Simulation summary

Task: estimate the r²SCAN+U shifted to the HSE06 gap result for monoclinic Ba1 Cr1 F5 in #15.
Answer: refractive index at long wavelengths 1.47, electronic permittivity 2.16, refractive index at 589 nm 1.48, birefringence at long wavelengths 0.032, birefringence at 589 nm 0.034 and Abbe number 71

Task: estimate the r2SCAN result for rhombohedral ordered ZrAs₀.₇₅P₀.₂₅ in #166.
Answer: colour CIELAB (L*) 70, colour CIELAB (a*) 0.00, colour CIELAB (b*) -1 and colour CIELAB (C*) 1

Q: What does r2SCAN give for Sr3Au4Zn4 in Immm?
A: The permittivity at 633 nm (ε1) is -11 and the permittivity at 633 nm (ε2) is 12.

Q: What does r2SCAN give for tetragonal Ag1 Au2 Bi2 in #127?
A: The plasma frequency is 5.58 eV, the rms Fermi velocity is 8.49 ×10⁵ m/s, the resistivity times mean free path is 14.1 ×10⁻¹⁶ Ω m², the lowest plasma frequency is 5.29 eV, the highest plasma frequency is 6.12 eV and the resistivity times mean free path along best axis is 11.9 ×10⁻¹⁶ Ω m².

Task: estimate the r²SCAN + SOC result for Ca2Zr7O16 in R-3.
Answer: r2SCAN gap with the coupling 4.43 eV

Q: What does r2SCAN give for hexagonal Al3 Hf1 Sc5 in #193?
A: The net magnetic moment is 0.10 μB per atom.

Task: estimate the r2SCAN result for orthorhombic Ag5 Ge1 Y6 in #65.
Answer: plasma frequency 2.96 eV, rms Fermi velocity 3.65 ×10⁵ m/s, resistivity times mean free path 21.9 ×10⁻¹⁶ Ω m², lowest plasma frequency 2.62 eV, highest plasma frequency 3.29 eV and resistivity times mean free path along best axis 17.8 ×10⁻¹⁶ Ω m²

Task: estimate the r2SCAN result for orthorhombic Bi1 Mg14 Zr1 in #38.
Answer: nearest neighbours (Mg–Mg) 3.08 Å and nearest neighbours (Zr–Bi) 3.14 Å

Q: What does r2SCAN give for trigonal As2 Eu1 Mn2 in #164?
A: The sunlight absorbed by an opaque piece is 66 %, the daylight through a 10 nm film is 41 %, the width of hyperbolic range is 0.00 eV and the mean interband ε2 from 800 to 2500 nm is 5.5.

Q: What does r2SCAN give for Heusler DyPd₂Sn?
A: The bulk modulus is 121 GPa.

Task: estimate the r2SCAN result for Sr2Ga5Al3 in P-4m2.
Answer: plasma frequency 4.36 eV, rms Fermi velocity 9.16 ×10⁵ m/s, resistivity times mean free path 25.4 ×10⁻¹⁶ Ω m², lowest plasma frequency 2.15 eV, highest plasma frequency 5.12 eV and resistivity times mean free path along best axis 18.8 ×10⁻¹⁶ Ω m²

Task: estimate the r²SCAN + SOC result for CrO3 in P21/c.
Answer: r2SCAN gap with the coupling 1.99 eV
In experiments on CrO3 (phase not stated), the optical gap is 2.0 eV (crystalline phase).

Task: estimate the r²SCAN+U result for monoclinic Al4 B2 Co1 O10 in #14.
Answer: bulk modulus 232 GPa

Q: What does r²SCAN+rVV10 give for rhombohedral C₂₁H₁₅BiO₆ in #146?
A: The mean Bader basin volume (H) is 6.4 Å³, the mean Bader basin volume (C) is 10.0 Å³, the mean Bader basin volume (Bi) is 18.4 Å³ and the mean Bader basin volume (O) is 15.5 Å³.

Q: What does r2SCAN give for tetragonal As4 Pd1 Pt3 Sr2 in #115?
A: The formation energy is -0.86 eV per atom.

Q: What does r2SCAN give for cubic H8 Li6 Ru1 in #225?
A: The formation energy is -0.47 eV per atom.

Task: estimate the r2SCAN result for Sr2Ni4AlGe3 in P-4m2.
Answer: shear modulus 41.6 GPa, Young's modulus 108 GPa, Poisson ratio 0.30, density 6.29 g/cm³, hydrostatic bulk modulus 92.4 GPa and universal anisotropy index 0.69

Q: What does r²SCAN+rVV10 give for monoclinic Ac2 Sb1 Te6 Tl3 in #12?
A: The mean Bader basin volume (Tl) is 33.1 Å³, the mean Bader basin volume (Ac) is 27.7 Å³, the mean Bader basin volume (Sb) is 26.1 Å³ and the mean Bader basin volume (Te) is 45.2 Å³.

Task: estimate the r²SCAN+U result for Tl2ZnV3F12 in C2/m.
Answer: electrons per atom (filled shells, Tl 6s) 1.9, band centre from the Fermi level (filled shells, Tl 6s) -5.70 eV, electrons per atom (filled shells, Tl 6p) 0.3, band centre from the Fermi level (filled shells, Tl 6p) -6.30 eV, electrons per atom (filled shells, Zn 3d) 10 and band centre from the Fermi level (filled shells, Zn 3d) -6.25 eV

Q: What does r2SCAN give for PbBi2Ta2O9 in Cmcm?
A: The electron density of states mass is 1.0 m_e, the effective density of conduction states at 300 K is 2.7e+19 per cm³, the distance to the next conduction band is 0.01 eV, the hole mass is 1.3 m_e, the hole density of states mass is 3.3 m_e and the effective density of valence states at 300 K is 1.5e+20 per cm³.

Q: What does r2SCAN give for 193Ir Mössbauer spectroscopy of monoclinic Ir1 Ni1 V1 in #8?
A: The mean isomer shift against Ir metal is 1.35 mm/s.

Task: estimate the r2SCAN result for tetragonal Ce10 S19 in #86.
Answer: volume 22.9 Å³ per atom

Q: What does r²SCAN shifted to the HSE06 gap give for RbNdP4O12 in P21/c?
A: The refractive index at 589 nm (at 61° from a) is 1.61, the refractive index at 589 nm (along b) is 1.62 and the refractive index at 589 nm (at 26° from c) is 1.62.

Q: What does r²SCAN+rVV10 give for monoclinic Br8 Na1 Sb1 Sn2 in #10?
A: The mean electron effective mass is 0.55 electron masses.

Q: What does GW (G₀W₀@r²SCAN) give for tetragonal Mg1 Ni2 O4 in #88?
A: The calculated least direct gap is 1.04 eV, the calculated band gap with spin-orbit coupling is 0.71 eV, the distance between the two spins' valence tops is 0.70 eV, the distance between the two spins' conduction bottoms is 0.90 eV, the quasiparticle weight at valence top is 0.66 and the quasiparticle weight at conduction bottom is 0.65.

Task: estimate the r2SCAN result for trigonal Cu2 La1 O4 Y1 in #164.
Answer: bulk modulus 116 GPa

Task: estimate the r2SCAN result for Ca2Mg5Si8O22F2 in C2/m.
Answer: shear modulus 60.4 GPa, Young's modulus 147 GPa, Poisson ratio 0.22, density 3.01 g/cm³, hydrostatic bulk modulus 82.7 GPa and universal anisotropy index 0.60
Measurements on it find a density of 3.018 g/cm³ (fluor-tremolite, 293 K, X-ray).

Q: What does r2SCAN give for rhombohedral Fe8 Pt1 Ta3 in #160?
A: The bulk modulus is 199 GPa.

Task: estimate the r2SCAN result for tetragonal Au6 Mn1 Sn1 in #123.
Answer: plasma frequency 5.38 eV, rms Fermi velocity 7.64 ×10⁵ m/s, resistivity times mean free path 13.6 ×10⁻¹⁶ Ω m², lowest plasma frequency 4.99 eV, highest plasma frequency 5.57 eV and resistivity times mean free path along best axis 12.8 ×10⁻¹⁶ Ω m²

Q: What does r2SCAN give for Sc4GaSiN2 in P-6m2?
A: The mean Bader charge (Sc) is 1.63 e, the mean Bader charge (Ga) is -1.26 e, the mean Bader charge (Si) is -1.31 e and the mean Bader charge (N) is -1.98 e.

Task: estimate the r²SCAN shifted to the HSE06 gap result for tetragonal Cs2 F4 Pd1 in #123.
Answer: refractive index at long wavelengths 1.53, electronic permittivity 2.33, refractive index at 589 nm 1.54, birefringence at long wavelengths 0.028, birefringence at 589 nm 0.029 and Abbe number 52

Task: estimate the r2SCAN result for hexagonal Ca1 Ga4 In1 in #191.
Answer: colour CIELAB (L*) 92, colour CIELAB (a*) -3, colour CIELAB (b*) 0.00 and colour CIELAB (C*) 3